monoclinic Rh3MnAs4 (Pm) was studied in r2SCAN, where its bulk modulus B0 equals 118 GPa.
tetragonal CO2 (P42/mnm) was studied in HSE06, where its calculated lowest direct bandgap equals 8.953 eV.
tetragonal RbLiSe (P4/nmm) (uniaxial strain ε = -2.4% along [100]) was studied in PBEsol, where its c-axis length equals 7.510 Å, its crystallographic density Dx equals 3.722 g cm⁻³, its average nearest-neighbor distance equals 2.872 Å, its minimum first-shell coordination distance d_min of Rb equals 3.394 Å, its maximum distance from Rb to its first-shell neighbors equals 3.991 Å and its average transverse strain equals 0.622 %.
Within PET-OMat-S (machine-learned potential), Mn2B2Ga (Cmmm) is found to have a formation energy per atom of -0.32 eV atom⁻¹.